First-principles data

| compound | space group | functional | result |
|---|---|---|---|
| monoclinic BaCr₄S₇ | P2₁/c, #14 | DFT (r2SCAN) | gap slope with pressure -8.7 meV/GPa; calculated gap slope with log volume 0.55 eV; calculated least direct gap slope with log volume 0.55 eV; log moment slope with log volume 0.35; hydrostatic bulk modulus 62.4 GPa |
| hexagonal MoS₄Se₄W₃ | P-6m2, #187 | r2SCAN+rVV10 | gap slope with pressure -19.6 meV/GPa; calculated gap slope with log volume 0.79 eV; calculated least direct gap slope with log volume -1.81 eV; hydrostatic bulk modulus 40.3 GPa |
| tetragonal CsP₃Zn₄ | P4/mmm, #123 | DFT (r2SCAN) | gap slope with pressure 12.4 meV/GPa; calculated gap slope with log volume -0.52 eV; calculated least direct gap slope with log volume -0.52 eV; hydrostatic bulk modulus 41.8 GPa |
| LaCu2O4 | C2/c | DFT (r2SCAN) | gap slope with pressure -6.0 meV/GPa; calculated gap slope with log volume 0.91 eV; calculated least direct gap slope with log volume 0.51 eV; log moment slope with log volume 0.17; hydrostatic bulk modulus 152 GPa |